At the AM05 level, Cu substituting for Mg (site 3 of 3) in Mg2ZnO3 (P-6m2) (1 in 16) shows a net μ_spin per cell of 1 μ_B and a largest atomic spin magnetic moment of 0.567 μ_B.